First-principles data

Se4 Sn1 Ta1 (space group No. 187) | PBE+D3(BJ) | ρλ along the c-axis 44.86 10⁻¹⁶ Ω m²
As2 Ga1 In1 (space group No. 166) | DFT (PBEsol) | ρλ along the c-axis 8.435 10⁻¹⁶ Ω m²
C1 Hf1 N2 Zr2 (space group No. 156) | DFT (PBEsol) | ρλ along the c-axis 9.352 10⁻¹⁶ Ω m²
rhombohedral elemental antimony, at 6 GPa | LAK (remark: doubtful: the k-mesh, or the interpolation on it, may be too coarse) | ρλ along the c-axis 59.43 10⁻¹⁶ Ω m²
LaRhSi3 (space group I4mm) | DFT (PBEsol) | ρλ along the c-axis 19.81 10⁻¹⁶ Ω m²
hcp elemental silver (space group No. 194) | rev-vdW-DF2 | ρλ along the c-axis 8.822 10⁻¹⁶ Ω m²
Ni1 Pt1 Ru2 (space group No. 156) | DFT (PBE) | ρλ along the c-axis 7.266 10⁻¹⁶ Ω m²
tantalum monoarsenide (TaAs) (space group No. 189) | DFT (PBE) | ρλ along the c-axis 29.45 10⁻¹⁶ Ω m²
B2 Ba1 Ir2 (space group No. 139) | DFT (PBE) | ρλ along the c-axis 41.07 10⁻¹⁶ Ω m²
C1 Hf2 N2 Ti1 (space group No. 156) | DFT (PBE) | ρλ along the c-axis 13.27 10⁻¹⁶ Ω m²
N1 Zr2 (space group No. 136) | DFT (PBE) | ρλ along the c-axis 8.683 10⁻¹⁶ Ω m²
WC-type niobium mononitride | DFT (PBEsol) | ρλ along the c-axis 76.54 10⁻¹⁶ Ω m² | E − E(P63/mmc) -32.57 meV/atom
zirconium(IV) telluride (ZrTe₂) (space group No. 164), cell parameters taken from PtTe₂ | PBE+D3(BJ) | ρλ along the c-axis 33.61 10⁻¹⁶ Ω m²
Au1 Bi1 Cu1 Sb1 (space group No. 156) | DFT (PBEsol) | ρλ along the c-axis 11.04 10⁻¹⁶ Ω m²
Hg2 Na1 (space group No. 191) | DFT (PBEsol) | ρλ along the c-axis 9.798 10⁻¹⁶ Ω m²
In3 Pt2 (space group No. 164) | DFT (PBEsol) | ρλ along the c-axis 28.04 10⁻¹⁶ Ω m²